compound	space group	method	result
Ce2F12Fr5	C2/m, monoclinic	HSE06	calculated band gap 0.16 eV
AgCu2PdSc4	R-3m, rhombohedral	r2SCAN	states at the Fermi level 0.68 per eV per atom
CrMn6N2Sn	P4/mmm, tetragonal	r2SCAN	magnetisation 0.40 T; spin polarisation at Fermi level -7 %
LaNiP2Sc	P63mc, hexagonal	r2SCAN	shear modulus 70.1 GPa; Young's modulus 174 GPa; Poisson ratio 0.24; density 5.31 g/cm³; hydrostatic bulk modulus 111 GPa; universal anisotropy index 0.04